HSE06 predicts that Cr₄GaZnS₈ (F4̄3m) has a calculated band-gap energy of 0.00 eV. r²SCAN predicts that Zr₄N₃ (C2/m) has a hyperbolic window width of 0.00 eV and an average imaginary part of the interband relative permittivity (800–2500 nm) of 22.